First-principles data

| Formula | System | Method | Remark | Lower estimate of log10 of the relative uptake rate, Cu(111) vs. HfO2, at T = 150 °C | Lower estimate of log10 of the relative uptake rate, Cu(111) vs. HfO2, at T = 250 °C | Lower estimate of log10 of the relative uptake rate, Cu(111) vs. HfO2, at T = 350 °C | Upper limit of log10(R_Cu(111)/R_HfO2) for uptake at 150 °C | Upper limit of log10(R_Cu(111)/R_HfO2) for uptake at 250 °C | Upper limit of log10(R_Cu(111)/R_HfO2) for uptake at 350 °C |
|---|---|---|---|---|---|---|---|---|---|
| clean copper (111) versus OH-terminated amorphous HfO2 (6.7 OH/nm²) | initial uptake of HfCl4 after the inhibitor diethyl sulfide (100 Pa; a layer with a one-molecule gap in each cell wherever it stays), precursor at 10 Pa | transition-state theory on optB88-vdW//r²SCAN+rVV10 (no better than guessing on published processes) | r2SCAN+rVV10 missed its lab check on sticking probabilities; first steps on ideal surfaces, not a film's selectivity; one patch of a glass that a learned potential made; the limits are for a further step that takes 1 s or no time; this approach missed its lab check on selectivity; uptake on Cu(111) is rough; uptake on HfO2 may be too high | -8.1 | -9.6 | -10.6 | 0.0 | 0.0 | 0.0 |